{"formula": "ordered MoS0.5Se1.5", "sg": "P3m1, trigonal", "case": "+1% biaxial strain in the (0001) plane", "xc": "LDA", "electron effective mass [m0]": 0.68}
{"formula": "HfTi3O8", "sg": "C2/m", "case": "+2.4% shear strain between [001] and [010]", "xc": "PBE", "remark": "doubtful", "electron effective mass [m0]": 0.97}
{"formula": "ordered Ge0.2Si0.8", "sg": "C2/m, monoclinic", "xc": "PBE", "remark": "doubtful", "electron effective mass [m0]": 0.28}
{"formula": "Na2Zn2O3", "sg": "P21/c", "case": "-2.4% biaxial strain in the (100) plane", "xc": "r2SCAN", "electron effective mass [m0]": 0.28}
{"formula": "ordered In0.5GaAl0.5O3", "sg": "Cm, monoclinic", "case": "+3% uniaxial strain along [010], other dimensions held", "xc": "r2SCAN", "electron effective mass [m0]": 0.27}
{"formula": "WMoO4", "sg": "Cm", "case": "at 1 GPa", "xc": "rev-vdW-DF2", "remark": "doubtful", "electron effective mass [m0]": 0.64}
{"formula": "SnTiO3", "sg": "Amm2, orthorhombic", "case": "at 2.5 GPa", "xc": "PBE", "electron effective mass [m0]": 0.99}
{"formula": "dilead trioxide", "sg": "Cmcm, orthorhombic", "xc": "PBEsol", "electron effective mass [m0]": 0.50}